| formula | space group | case | functional | result |
|---|---|---|---|---|
| ReRh2Al3 | P4/mmm | - | PBEsol+DMFT | largest lasting moment of a d shell in the paramagnet 0.034 μB; largest instantaneous moment of a d shell 1.120 μB; mass enhancement of the quasiparticles 1.027 |
| V2CO | R3m | - | PBEsol+DMFT | largest lasting moment of a d shell in the paramagnet 0.261 μB; largest instantaneous moment of a d shell 1.786 μB; mass enhancement of the quasiparticles 1.335 |
| LaNi2As2 | Fmmm | - | PBEsol+DMFT | largest lasting moment of a d shell in the paramagnet 0.059 μB; largest instantaneous moment of a d shell 0.974 μB; mass enhancement of the quasiparticles 1.196 |
| InNbO4 | P2/c | - | PBEsol+DMFT | largest lasting moment of a d shell in the paramagnet 0.022 μB; largest instantaneous moment of a d shell 1.355 μB |
| cubic MgTi2O4 | - | +2% uniaxial strain along [001] | PBEsol+DMFT | largest lasting moment of a d shell in the paramagnet 0.409 μB; largest instantaneous moment of a d shell 1.347 μB; mass enhancement of the quasiparticles 1.756 |
| Cu2CoSnSe4 | I-42m | - | PBEsol+DMFT | largest lasting moment of a d shell in the paramagnet 2.728 μB; largest instantaneous moment of a d shell 2.804 μB |
| ordered Ta1.5Nb0.5Mo | P4/mmm | - | PBEsol+DMFT | largest lasting moment of a d shell in the paramagnet 0.145 μB; largest instantaneous moment of a d shell 1.740 μB; mass enhancement of the quasiparticles 1.067 |
| half-Heusler MnCoTe | - | +3% uniaxial strain along [111] | PBEsol+DMFT | largest lasting moment of a d shell in the paramagnet 3.717 μB; largest instantaneous moment of a d shell 3.831 μB |
| Cu2CdTiS4 | I-42m | -0.5% uniaxial strain along [100] | PBEsol+DMFT | largest lasting moment of a d shell in the paramagnet 0.000 μB; largest instantaneous moment of a d shell 1.477 μB |
| ScIrCo4 | F-43m | - | PBEsol+DMFT | largest lasting moment of a d shell in the paramagnet 0.767 μB; largest instantaneous moment of a d shell 1.597 μB; mass enhancement of the quasiparticles 2.014 |
| HfPtPdCu | I-4m2 | - | PBEsol+DMFT | largest lasting moment of a d shell in the paramagnet 0.000 μB; largest instantaneous moment of a d shell 0.775 μB; mass enhancement of the quasiparticles 1.003 |
| TaRu2In | Fm-3m | - | PBEsol+DMFT | largest lasting moment of a d shell in the paramagnet 0.029 μB; largest instantaneous moment of a d shell 1.462 μB; mass enhancement of the quasiparticles 1.154 |
| V4MoC4 | I4/m | - | PBEsol+DMFT | largest lasting moment of a d shell in the paramagnet 0.103 μB; largest instantaneous moment of a d shell 1.737 μB; mass enhancement of the quasiparticles 1.162 |
| Zr2VFe3 | R-3m | at 8 GPa | PBEsol+DMFT | largest lasting moment of a d shell in the paramagnet 0.621 μB; largest instantaneous moment of a d shell 1.906 μB; mass enhancement of the quasiparticles 1.694 |
| Zr2Ni2Sn | Cmmm | -0.75% biaxial strain in the (010) plane | PBEsol+DMFT | largest lasting moment of a d shell in the paramagnet 0.041 μB; largest instantaneous moment of a d shell 1.036 μB; mass enhancement of the quasiparticles 1.092 |
| Ta2NbPt | P4/mmm | - | PBEsol+DMFT | largest lasting moment of a d shell in the paramagnet 0.081 μB; largest instantaneous moment of a d shell 1.695 μB; mass enhancement of the quasiparticles 1.022 |